Computed values

Ba$_{3}$SbBO$_{3}$ [P6$_{3}$/mmc, #194] was studied in r2SCAN+rVV10, where its electron DOS mass m$_{de}$ equals 2.3 mₑ, its effective density of states in the conduction band at 300 K equals 8.8e+19 cm^-3, its ΔE to next CB equals 0.00 eV, its hole mass equals 0.72 mₑ, its hole density-of-states effective mass equals 3.0 mₑ and its valence band effective density of states N$_{v}$ at 300 K equals 1.3e+20 cm^-3.
Within r2SCAN+rVV10, SrPb$_{2}$S$_{3}$ [Immm, #71] is found to have a mean Bader atomic volume of strontium of 18.7 Å³, a mean Bader atomic volume of lead of 24.7 Å³ and a mean Bader atomic volume of sulfur of 30.6 Å³.
CsAg$_{2}$I$_{3}$ [Pnma, #62] was studied in r2SCAN+rVV10, where its distance to the convex hull equals 0.0 meV per atom, its cohesive energy per atom equals 2.70 eV atom⁻¹, its density equals 5.24 g/cm³ and its formation energy per atom including spin-orbit coupling equals -0.779 eV atom⁻¹.
Within r2SCAN meta-GGA, Y2TaRu5Si2 [P4/mbm] is found to have a CIELAB lightness of 76, a CIELAB a* (+ red, − green) of -3, a yellowness (b*) of 0.00 and a C* of 3.
Within r2SCAN+rVV10, C$_{12}$H$_{12}$F$_{5}$NO$_{4}$Ti [P$\bar{1}$, #2] is found to have a nearest-neighbour bond length d(H–C) of 1.09 Å, a nearest-neighbour bond length d(C–O) of 1.31 Å, a nearest-neighbour bond length d(C–F) of 1.34 Å, a nearest-neighbour bond length d(N–C) of 1.47 Å and a nearest-neighbour bond length d(Ti–O) of 1.84 Å.
Within r2SCAN+rVV10, Ba$_{4}$WN$_{4}$I$_{2}$ [P2$_{1}$, #4] is found to have a n(Ba 5p) per atom summed over filled states of 6.0, a centre of gravity of the occupied Ba 5p states with respect to the top of the valence band of -12.14 eV, a n(W 5d) per atom summed over filled states of 4.0, a centre of gravity of the occupied W 5d states with respect to the top of the valence band of -2.81 eV, a n(N 2p) per atom summed over filled states of 4.4 and a centre of gravity of the occupied N 2p states with respect to the top of the valence band of -1.44 eV.
Within r2SCAN+U, K$_{4}$LiNp$_{3}$O$_{12}$ [I4/mmm, #139] is found to have a magnetic moment per atom of 0.00 Bohr magnetons per atom.
Hf$_{5}$FeRu$_{4}$ [P4/mmm, #123] was studied in r2SCAN meta-GGA, where its mean Bader atomic volume of hafnium equals 13.0 Å³, its mean Bader atomic volume of iron equals 17.2 Å³ and its mean Bader atomic volume of ruthenium equals 20.8 Å³.
Within r2SCAN meta-GGA, Hf$_{8}$In [I4/mmm, #139] is found to have a N(E$_{F}$) of 0.84 per eV per atom.
NiPtCuGa [Pmmm, #47] was studied in r2SCAN meta-GGA, where its CIELAB lightness equals 82, its CIELAB a* (+ red, − green) equals 2, its yellowness (b*) equals 3 and its C* equals 4.
Measurements on HgSe (cubic, F-43m) find a density of 8.26 g/cm³. Within r2SCAN+rVV10, HgSe [P63/m] is found to have a density of 6.71 g/cm³.
Within r2SCAN meta-GGA, KCu2TaS4 [Ama2] is found to have an average electron effective mass of 2.00 mₑ.
Sr$_{3}$Al$_{2}$SnGe [Imm2, #44] was studied in r2SCAN meta-GGA, where its average volume per atom equals 30.1 A^3/atom.
Within r2SCAN meta-GGA, Ag$_{4}$Zn$_{2}$Al [Cmmm, #65] is found to have a N(E$_{F}$) of 0.30 per eV per atom.
Within r2SCAN meta-GGA, ordered Ba$_{0.5}$Ca$_{1.5}$Ag [C2/m, #12] is found to have a Ba 5d PDOS at E$_{F}$ (states/eV/Ba atom) of 1.05, a Ca 3d PDOS at E$_{F}$ (states/eV/Ca atom) of 0.58 and an Ag 4d PDOS at E$_{F}$ (states/eV/Ag atom) of 0.022.
Within r2SCAN meta-GGA, KTlCrO$_{4}$ [Cmcm, #63] is found to have an electric field gradient V$_{zz}$ at Cr of -0.66 ×10²¹ V/m², an electric field gradient asymmetry η at the chromium nucleus of 0.53, an absolute value of the nuclear quadrupole coupling constant of chromium of 2.39 MHz and a highest Cr NQR frequency of 1.25 MHz.
Within r2SCAN meta-GGA, Ni$_{6}$IrPt [P4/mmm, #123] is found to have a plasma frequency ω$_{p}$ of 5.93 eV, a v$_{F}$,rms of 3.46 ×10⁵ m/s, a ρλ of 6.52 ×10⁻¹⁶ Ω m², a lowest plasma frequency ω$_{p}$ of 5.76 eV, a highest plasma frequency ω$_{p}$ in any direction of 6.01 eV and a best-axis ρλ of 6.17 ×10⁻¹⁶ Ω m².
La$_{2}$NiGe$_{2}$ [C2/m, #12] was studied in r2SCAN meta-GGA, where its ΔH$_{f}$ equals -0.83 eV atom⁻¹.
NbLi₂RbS₄ [I4̄2m, tetragonal] was studied in r2SCAN+rVV10, where its electric field gradient V$_{zz}$ at S equals -1.41 ×10²¹ V/m², its electric field gradient asymmetry η at the sulfur nucleus equals 0.14, its absolute value of the nuclear quadrupole coupling constant of sulfur equals 2.36 MHz and its highest S NQR frequency equals 1.18 MHz.
TiFe$_{3}$Si$_{2}$ [P$\bar{3}$m1, #164] was studied in r2SCAN meta-GGA, where its mean Bader charge on titanium atoms equals 1.35 e, its mean Bader charge on iron atoms equals -0.54 e and its mean Bader charge on silicon atoms equals 0.14 e.
Within HSE06 hybrid DFT, CsPbInF6 [Imma] is found to have a calculated VBM–CBM gap of 5.07 eV.
Within r2SCAN meta-GGA, Sc3TiNb3N8 [R-3m] is found to have an ε′(633 nm) of 4.3 and a dielectric loss factor ε″ at 633 nm wavelength of 8.0.
MgHfZrCu [P4mm, #99] was studied in r2SCAN meta-GGA, where its mean Bader charge on magnesium atoms equals 1.18 e and its mean Bader charge on copper atoms equals -1.64 e.
Ti$_{4}$MoN$_{4}$ [I4/m, #87] was studied in HSE06 hybrid DFT, where its calculated VBM–CBM gap equals 0.00 eV.